First-principles data

formula, symmetry, observed, theory, "bandgap (r2SCAN, SOC included) [eV]"
Cs3Rb2Cl3F2, I4/mmm, -, r²SCAN+SOC, 5.15
C8H7NO2S, #14, -, r²SCAN+SOC, 3.67
xilingolite (Bi2Pb3S6), -, -, r²SCAN+SOC, 0.28
H5LaMg, #63, -, r²SCAN+SOC, 2.11
KMg4Bi3, P4/mmm, -, r²SCAN+SOC, 0.26
As3GaMg3, #62, -, r²SCAN+SOC, 0.70
C13H11N7O3, #13, -, r²SCAN+SOC, 1.97
AuCsK2O2, #62, -, r²SCAN+SOC, 2.41
Ac2HgO4, #12, -, r²SCAN+SOC, 2.48
Ba3Bi2O9Sr, #164, -, r²SCAN+SOC, 0.66
NaBiSnS3, P21/m, -, r²SCAN+SOC, 1.19
Y2Ti4O11, C2/c, -, r²SCAN+SOC, 3.65
arsenic trioxide, #4, "As2O3 (monoclinic, P21/c): band gap = 4.0 eV", r²SCAN+SOC, 3.79
AsO4Ta, #52, -, r²SCAN+SOC, 3.31
Cd3CsNaO4, #8, -, r²SCAN+SOC, 1.08
AgLiTe4Y2, #10, -, r²SCAN+SOC, 0.95